Compound	Theory	Remark	Result
I-42d ZnGeAs2(110) on F-43m SiGe(110)	HSE06	not checked against measurements	VBO (ZnGeAs2 − SiGe) -0.22 eV; CBO (ZnGeAs2 − SiGe) -0.19 eV
R-3c TeO3(10-11) on P2/c NiWO4(010)	r2SCAN+rVV10 with HSE06 band edges	-	VBO (TeO3 − NiWO4) -1.32 eV; CBO (TeO3 − NiWO4) -2.01 eV
orthorhombic MoO3(100)/rhombohedral Bi2Te3(0001)	r2SCAN+rVV10 with HSE06 band edges	-	VBO (MoO3 − Bi2Te3) -2.58 eV; CBO (MoO3 − Bi2Te3) 0.54 eV
chalcopyrite MgGeAs2(001)/tetragonal CdSnP2(100), coincidence cell 3	r2SCAN+rVV10	not checked against measurements	VBO (MgGeAs2 − CdSnP2) 0.15 eV
F-43m BP(100) on I4/mmm Na4OI2(001)	r2SCAN+rVV10 with HSE06 band edges	-	VBO (BP − Na4OI2) 0.40 eV; CBO (BP − Na4OI2) -1.38 eV
tetragonal InGaP2(001) [zincblende (100)]/cubic GaP(100), coincidence cell 2	r2SCAN+rVV10 with dielectric-dependent hybrid r2SCAN band edges	not checked against measurements	VBO (InGaP2 − GaP) 0.13 eV
tetragonal MgSiAs2(001)/tetragonal AlGaAs2(001) [zincblende (100)], coincidence cell 3	HSE06	not checked against measurements	VBO (MgSiAs2 − AlGaAs2) -0.06 eV; CBO (MgSiAs2 − AlGaAs2) -0.08 eV
trigonal BiPO4(10-10)/cubic AlAs(110)	r2SCAN+rVV10 with HSE06 band edges	-	VBO (BiPO4 − AlAs) -3.10 eV; CBO (BiPO4 − AlAs) -0.17 eV
cubic LaAlO3(100)/orthorhombic Cd2GeAs4(001)	r2SCAN+rVV10 with HSE06 band edges	-	VBO (LaAlO3 − Cd2GeAs4) -3.23 eV; CBO (LaAlO3 − Cd2GeAs4) 0.91 eV
tetragonal Bi2OS2(001)/cubic SrF2(110)	r2SCAN+rVV10 with HSE06 band edges	-	VBO (Bi2OS2 − SrF2) 4.22 eV; CBO (Bi2OS2 − SrF2) -4.19 eV
cubic CdS(111)A/rhombohedral Sb2TeSe2(0001)	r2SCAN+rVV10 with HSE06 band edges	this method missed its lab check	VBO (CdS − Sb2TeSe2) -0.46 eV
orthorhombic TlF(100)/cubic C(110)	r2SCAN+rVV10 with HSE06 band edges	-	VBO (TlF − C) 0.49 eV; CBO (TlF − C) -1.38 eV
tetragonal Pb2ZrTiO6(110) [perovskite (100)]/cubic KMgF3(100)	r2SCAN+rVV10 with HSE06 band edges	-	VBO (Pb2ZrTiO6 − KMgF3) 3.77 eV; CBO (Pb2ZrTiO6 − KMgF3) -2.92 eV
Pnma Sr2Si(001) on Pnma LaAsTe(100)	r2SCAN+rVV10 with HSE06 band edges	this method missed its lab check	VBO (Sr2Si − LaAsTe) -0.12 eV
I-42d ZnSnAs2(101) on I-42d AgInS2(101), fit 2	HSE06	this method missed its lab check	VBO (ZnSnAs2 − AgInS2) 0.48 eV; CBO (ZnSnAs2 − AgInS2) -0.32 eV
rhombohedral GeTe(11-20)/hexagonal MoSe2(0001)	r2SCAN+rVV10 with HSE06 band edges	this method missed its lab check	VBO (GeTe − MoSe2) 0.67 eV; CBO (GeTe − MoSe2) -0.12 eV